Formula & Space group & Case & Functional & F–Si bond length at the defect [Å] \\
\hline
HfSiO4 & I41/amd & F on O's site next to Y on Hf's site, charge 0, Cs symmetry & PBEsol at r²SCAN's lattice & 1.664 \\